HfNi6Si4 (P-6m2) by r²SCAN → shear modulus 84 GPa, Young's modulus 222 GPa
YZrGe2 (Pmn21) by r2SCAN+rVV10 → shear modulus 58 GPa, Young's modulus 147 GPa
orthorhombic holmium aluminate by r²SCAN → shear modulus 128 GPa, Young's modulus 321 GPa
Pt6AlPb (I4/mmm) by r²SCAN → shear modulus 33 GPa, Young's modulus 88 GPa
calcium indate (CaIn2O4) (P4122) by r²SCAN → shear modulus 51 GPa, Young's modulus 136 GPa
La4ScN5 (C2/m) by r²SCAN → shear modulus 65 GPa, Young's modulus 164 GPa
In7AlAs8 (P21212) by r2SCAN+rVV10 → shear modulus 30 GPa, Young's modulus 78 GPa
Ru2VSi (Fm-3m) by r²SCAN → shear modulus 149 GPa, Young's modulus 379 GPa
La4Si2AsO8Cl (P21/m) by r2SCAN+rVV10 → shear modulus 49 GPa, Young's modulus 127 GPa
GaTaTe2 (P-6m2) by r²SCAN → shear modulus 34 GPa, Young's modulus 82 GPa
ZrNiSb (Pnma) by r²SCAN → shear modulus 59 GPa, Young's modulus 156 GPa
In2Ga7AlAs10 (P1) by r2SCAN+rVV10 → shear modulus 43 GPa, Young's modulus 107 GPa